Computed values

We ran HSE06 hybrid DFT on wurtzite ZnS in P6_3mc and found that its computed lowest direct bandgap is 3.560 eV. In experiments on it, the band gap is 3.91 eV (2H, 2 K, gap at Gamma).
When SiO2 in Cc (pressurized to 6 GPa) is calculated with DFT-LDA, the computed band gap is 5.91 eV. In experiments on SiO2 (amorphous) at ambient pressure, the band gap is 8.9 eV (approximate).